Compound, Symmetry, System, Method, Energy of cleavage [J/m2]
CdCl2, R-3m, "sheet, 1 layer", r2SCAN+D3(BJ), 0.19
epsilon-GaTe, -, "sheet, layer number N = 1", rev-vdW-DF2, 0.23
trigonal cobalt chloride (CoCl₂), P3̄m1, "sheet, layer count 2", rev-vdW-DF2, 0.25
Sn2AsBr, Pmn21, "sheet, 1 layer", rev-vdW-DF2, 0.29
CdBiO2Cl, P21/m, "sheet, 1 layer", MACE-MPA-0+D3(BJ) (machine-learned potential), 0.90
monoclinic titanium tin sulfide (TiSnS₄), Cm, "sheet, layer count 2", PBE+D3(BJ), 0.40
monoclinic magnesium zinc chloride (MgZnCl₄), C2/m, "sheet, layer number N = 1", SevenNet-0+D3(BJ) (machine-learned potential), 0.18
WMo2S3Se3, Cm, "sheet, 2 layers", r2SCAN+D3(BJ), 0.45
δ-GaSe, P63mc, "sheet, 3 layers", LDA, 0.14
monoclinic Hf₂ZrS₅Te, Cm, "sheet, layer count 2", PBE+D3(BJ), 0.40
hexagonal indium gallium selenide (InGaSe₂), P6₃mc, "sheet, layer count 2", PBE+D3(BJ), 0.30
Sb4Se3Te3, Pm, "sheet, 2 layers", PET-OMAD-S+D3(BJ) (machine-learned potential), 0.85
trigonal BiTeI, P3m1, "sheet, layer count 3", PET-OMAD-S+D3(BJ) (machine-learned potential), 0.53
orthorhombic GeS, Pnma, "sheet, layer number N = 1", rev-vdW-DF2, 0.50
PbFCl-type BiOBr, -, "sheet, layer number N = 1", r2SCAN+D3(BJ), 0.31
monoclinic In₂Ga₂SSe₃, Cm, "sheet, layer number N = 1", PET-OMat-S+D3(BJ) (machine-learned potential), 0.30
monoclinic YInTe₂Cl₂, Pc, "sheet, layer number N = 1", PET-OMat-S+D3(BJ) (machine-learned potential), 0.21
rhombohedral Sb₂SeTe₂, R3̄m, "sheet, layer number N = 1", LDA, 0.42
In4Se3S, Cm, "sheet, 1 layer", PET-OMAD-S+D3(BJ) (machine-learned potential), 0.49
MoSSe, P63mc, "sheet, 2 layers", MACE-MPA-0+D3(BJ) (machine-learned potential), 0.56
monoclinic WMoS₂Te₂, Cm, "sheet, layer number N = 1", PET-OMAD-S+D3(BJ) (machine-learned potential), 1.08
rhombohedral C, R3̄m, "sheet, layer number N = 1", vdW-DF-cx, 0.48
hexagonal indium sulfide (InS), P6₃/mmc, "sheet, layer count 3", PET-OMAD-S+D3(BJ) (machine-learned potential), 0.48
monoclinic ScSb₃SeTe₅, Cm, "sheet, layer number N = 1", PBE+D3(BJ), 0.46